Compound	Space group	Case	Method	Remark	Result	experiment
body-centered tetragonal zinc oxide	-	-	revPBE+D3(BJ)	doubtful	mean electronic relative permittivity 4.742; long-wavelength refractive index (mean over directions) 2.178	ZnO (P63mc): refractive index = 2.02; ZnO (wurtzite, P63mc): electronic permittivity = 3.75
Na4H3F	P4/mmm	[110], [001] shear strain component = +2.25%	PBEsol	-	lowest optical phonon at the zone centre (negative if imaginary) 100.7 cm⁻¹	-
rhombohedral potassium niobate	R3m	-	B3PW91	-	calculated smallest direct gap 4.674 eV	-
Co2Si	P63/mmc	at 16 GPa	PBEsol	-	lattice constant a 3.779 Å; lattice constant c 4.722 Å; density 8.299 g/cm³; mean distance to the nearest neighbour 2.242 Å	Co2Si (C37, Pnma) at ambient pressure: density = 7.28 g/cm³
TiSiO4 (titanium orthosilicate)	Cmmm	-	PBE	-	bulk modulus 233 GPa	-
ZrTeO5	Amm2	-	TPSS	doubtful: it includes the strain energy of another functional's geometry	formation energy -1.83 eV per atom	-
Pd2Ru2GeSi	P-6m2	-	MACE-MPA-0 (machine-learned potential)	-	formation energy -0.20 eV per atom	-
Li3PS2Se2	Fmm2	-	HSE03	-	calculated smallest direct gap 2.605 eV	-
SnGeSi2O8	Pmmm	(001) in-plane biaxial strain of +1%	PBE0@PBE	-	calculated smallest direct gap 4.511 eV	-
Ti2PdCu	Pmm2	-	PBE	-	calculated band gap 0.00 eV	-
Sn2SSe3	P-3m1	P-3m1 order with 25% unlike pairs	r²SCAN+D3(BJ)	-	density 5.511 g/cm³; mean distance to the nearest neighbour 2.670 Å; lattice constant a 3.785 Å; lattice constant c 24.60 Å	-
Ag6TeSe5	P3m1	-	PBE	-	lattice constant a 4.433 Å; lattice constant c 19.00 Å; density 6.007 g/cm³; mean distance to the nearest neighbour 2.567 Å; shortest distance from Ag to its first shell of neighbours 2.561 Å; longest distance from Ag to its first shell of neighbours 2.755 Å	-
K2BaMgP2O8	P-3m1	-1.5% biaxial strain in the (0001) plane	r²SCAN	-	strain normal to the (0001) plane 0.634 %	-
Zr3Si5C4Ge4	P3m1	at a pressure of 5 GPa	optB88-vdW	-	calculated band gap 0.00 eV	-
ordered Zr0.5Hf0.5Si	Pm	-	rSCAN	-	density of states within about 0.4 eV of the Fermi level 0.261 states/eV per atom	-
Al2AsSb	R3m	+1.5% biaxial strain in the (0001) plane, other dimensions held	PBE+D3(BJ)	-	energy relative to the unstrained cell 4.922 meV/atom; mean in-plane stress, positive in tension 2.108 GPa	-